* Nb₃WO₈ (Cmmm, #65): CHGNet 0.3.0 (machine-learned potential) (remark: doubtful: it relaxed to a cell whose proportions differ from the given one's by over 8%) arithmetic mean of the Voigt and Reuss shear moduli 28.95 GPa, E_Hill 82.38 GPa, Poisson's ratio (Voigt–Reuss–Hill average) 0.423, polycrystalline P-wave velocity 5.754 km s⁻¹, aggregate shear-wave velocity VS 2.102 km s⁻¹, elastic-constant Debye temperature TD 306.4 K
* h-tungstic oxide (P6/mmm, #191): DFT (r2SCAN) arithmetic mean of the Voigt and Reuss shear moduli 121.9 GPa, E_Hill 302.6 GPa, elastic stiffness c11 405.2 GPa, elastic stiffness c12 96.66 GPa, elastic stiffness c13 38.03 GPa, elastic stiffness c33 609.3 GPa
* InGaSb₂ (P3m1, #156): r2SCAN+rVV10 (remark: doubtful) arithmetic mean of the Voigt and Reuss shear moduli 24.56 GPa, E_Hill 63.19 GPa, elastic stiffness c11 82.14 GPa, elastic stiffness c12 38.20 GPa, elastic stiffness c13 24.03 GPa, elastic stiffness c33 107.4 GPa
* SiSn (Pmma): PET-OMAD-S (machine-learned potential) arithmetic mean of the Voigt and Reuss shear moduli 25.03 GPa, E_Hill 65.69 GPa, Poisson's ratio (Voigt–Reuss–Hill average) 0.312, empirical Vickers hardness estimate 3.780 GPa, polycrystalline P-wave velocity 4.476 km s⁻¹, aggregate shear-wave velocity VS 2.339 km s⁻¹
* CsSnF3 (Pm-3m): PBE+SOC arithmetic mean of the Voigt and Reuss shear moduli 16.56 GPa, E_Hill 43.80 GPa, elastic stiffness c11 75.17 GPa, elastic stiffness c12 23.96 GPa, elastic stiffness c44 12.29 GPa
* Y₂ScAlO₆ (P4/mmm, #123): MACE-MPA-0 (machine-learned potential) arithmetic mean of the Voigt and Reuss shear moduli 104.8 GPa, E_Hill 261.3 GPa, elastic stiffness c11 315.8 GPa, elastic stiffness c12 125.1 GPa, elastic stiffness c13 81.94 GPa, elastic stiffness c33 339.8 GPa
* Sc₂GaAlO₆ (R3, #146): MACE-MPA-0 (machine-learned potential) arithmetic mean of the Voigt and Reuss shear moduli 86.39 GPa, E_Hill 223.9 GPa, elastic stiffness c11 327.1 GPa, elastic stiffness c12 142.4 GPa, elastic stiffness c13 110.5 GPa, elastic stiffness c33 278.1 GPa
* Cd₄MnSe₅ (R3m, #160): MACE-MPA-0 (machine-learned potential) arithmetic mean of the Voigt and Reuss shear moduli 12.95 GPa, E_Hill 35.12 GPa, elastic stiffness c11 63.26 GPa, elastic stiffness c12 32.50 GPa, elastic stiffness c13 27.45 GPa, elastic stiffness c33 64.28 GPa
* IrPd3GeSi3 (Pm): SevenNet-0 (machine-learned potential) arithmetic mean of the Voigt and Reuss shear moduli 24.04 GPa, E_Hill 67.41 GPa, Poisson's ratio (Voigt–Reuss–Hill average) 0.402, polycrystalline P-wave velocity 4.016 km s⁻¹, aggregate shear-wave velocity VS 1.624 km s⁻¹, elastic-constant Debye temperature TD 220.9 K
* NaLaHf₂O₆ (Cmmm, #65): MACE-MPA-0 (machine-learned potential) arithmetic mean of the Voigt and Reuss shear moduli 88.84 GPa, E_Hill 224.6 GPa, Poisson's ratio (Voigt–Reuss–Hill average) 0.264, polycrystalline P-wave velocity 6.053 km s⁻¹, aggregate shear-wave velocity VS 3.426 km s⁻¹, elastic-constant Debye temperature TD 476.5 K
* In₃PAs₂ (Imm2, #44): PET-OMat-S (machine-learned potential) arithmetic mean of the Voigt and Reuss shear moduli 27.67 GPa, E_Hill 70.31 GPa, Poisson's ratio (Voigt–Reuss–Hill average) 0.270, empirical Vickers hardness estimate 4.179 GPa, polycrystalline P-wave velocity 4.154 km s⁻¹, aggregate shear-wave velocity VS 2.331 km s⁻¹
* AgCu2Al3 (P4/mmm): PET-OMat-S (machine-learned potential) arithmetic mean of the Voigt and Reuss shear moduli 24.71 GPa, E_Hill 68.55 GPa, elastic stiffness c11 145.7 GPa, elastic stiffness c12 88.47 GPa, elastic stiffness c13 86.12 GPa, elastic stiffness c33 111.1 GPa
* diamond-cubic germanium: PET-OMat-S (machine-learned potential) arithmetic mean of the Voigt and Reuss shear moduli 41.73 GPa, E_Hill 100.1 GPa, elastic stiffness c11 95.86 GPa, elastic stiffness c12 35.36 GPa, elastic stiffness c44 51.77 GPa, Poisson's ratio (Voigt–Reuss–Hill average) 0.200 [experiment: shear modulus 53.82 GPa (cubic, 298 K), Young's modulus 141 GPa (single crystal), C11 129.8 GPa (diamond structure, elastic wave velocity), C12 48.26 GPa (diamond, single crystal, 298 K, adiabatic), C44 67.1 GPa (diamond structure), Poisson's ratio 0.28]
* Mg4PbSiO8 (F-43m): MACE-MPA-0 (machine-learned potential) arithmetic mean of the Voigt and Reuss shear moduli 71.70 GPa, E_Hill 184.3 GPa, elastic stiffness c11 213.3 GPa, elastic stiffness c12 108.1 GPa, elastic stiffness c44 88.22 GPa, Poisson's ratio (Voigt–Reuss–Hill average) 0.285
* Sc₄HfZrSi₂O₁₄ (Cm, #8): SevenNet-l3i5 (machine-learned potential) arithmetic mean of the Voigt and Reuss shear moduli 40.43 GPa, E_Hill 108.9 GPa, Poisson's ratio (Voigt–Reuss–Hill average) 0.347, polycrystalline P-wave velocity 6.487 km s⁻¹, aggregate shear-wave velocity VS 3.139 km s⁻¹, elastic-constant Debye temperature TD 441.9 K
* FeCuSi4 (R-3m): PET-OMat-S (machine-learned potential) arithmetic mean of the Voigt and Reuss shear moduli 38.87 GPa, E_Hill 106.4 GPa, elastic stiffness c11 193.6 GPa, elastic stiffness c12 111.2 GPa, elastic stiffness c13 111.8 GPa, elastic stiffness c33 161.4 GPa